When dicarbonyl(methylcyclopentadienyl)(nitrosyl)molybdenum adsorbed on a full inhibitor layer of (dimethylamino)trimethylsilane (bound by SiMe3(NMe2) → SiC5H14N* + ½ H2; 2.0 per nm²) on clean (110) surface of molybdenum (1.54 nm² cell) is calculated with optB88-vdW//r²SCAN+rVV10 (remark: not checked against measurements; it binds more strongly between the inhibitors), the non-dissociative adsorption energy (negative if bound) is -0.66 eV.

We ran optB88-vdW//r²SCAN+rVV10 on BCl3 adsorbed on H-terminated Si0.5Ge0.5(100)-(2×1) (one H per dimer atom) (1.22 nm² cell) (remark: not checked against measurements; one random arrangement of the alloy) and found that its non-dissociative adsorption energy (negative if bound) is -0.38 eV.

When bis(ethylcyclopentadienyl)ruthenium adsorbed on a full inhibitor layer of aniline (bound by aniline + OH* → C6H6N* + H2O; 3.9 per nm²) on a-Ta2O5 slab with 4.7 surface OH per nm² (1.27 nm² cell) is calculated with rev-vdW-DF2//r²SCAN+rVV10 (remark: not checked against measurements; one patch of a glass that a learned potential made; the slab has a lower form), the non-dissociative adsorption energy (negative if bound) is -0.65 eV.

When RuO4 adsorbed on a full inhibitor layer of 1,2,4-triazole (bound by triazole → C2H3N3*; 3.8 per nm²) on clean (0001) surface of ruthenium (1.57 nm² cell) is calculated with rev-vdW-DF2//r²SCAN+rVV10 (remark: not checked against measurements), the non-dissociative adsorption energy (negative if bound) is -2.24 eV.

We ran optB88-vdW//r²SCAN+rVV10 on tetrakis(dimethylamido)hafnium adsorbed on a full inhibitor layer of diethyl sulfide (bound by Et2S → C2H5S* + C2H5*; 2.7 per nm²), less one molecule per cell, on clean (110) surface of tungsten (1.48 nm² cell) (remark: not checked against measurements) and found that its non-dissociative adsorption energy (negative if bound) is -1.11 eV.

We ran HSE06-D3(BJ)//r²SCAN+rVV10 on MoCl5 adsorbed on a full inhibitor layer of hexafluoroacetylacetone (enol) (bound by Hhfac + NH2* → C5HO2F6* + NH3; 1.7 per nm²), less one molecule per cell, on a-Si3N4 slab terminated by NH2 (4.3 nm⁻²) and NH (4.3 nm⁻²) (1.16 nm² cell) (remark: not checked against measurements; one patch of a glass that a learned potential made; the slab has a lower form) and found that its non-dissociative adsorption energy (negative if bound) is -1.46 eV.

When Mo(CO)6 adsorbed on a full inhibitor layer of (dimethylamino)dimethyl(octyl)silane (bound by SiMe2(nOct)(NMe2) + H* → SiC10H23* + C2H7N; 2.7 per nm²), less one molecule per cell, on a-Al2O3 slab with 7.2 surface OH per nm² (1.11 nm² cell) is calculated with r²SCAN+rVV10 (remark: not checked against measurements; one patch of a glass that a learned potential made; the slab has a lower form), the non-dissociative adsorption energy (negative if bound) is -0.57 eV.

When HfI4 adsorbed on a full inhibitor layer of acetylacetone (enol) (bound by Hacac → C5H7O2* + ½ H2; 2.7 per nm²), less one molecule per cell, on bare Cu(111) (1.48 nm² cell) is calculated with rev-vdW-DF2//r²SCAN+rVV10 (remark: not checked against measurements; the inhibitors move aside, over an unknown barrier), the non-dissociative adsorption energy (negative if bound) is -3.08 eV.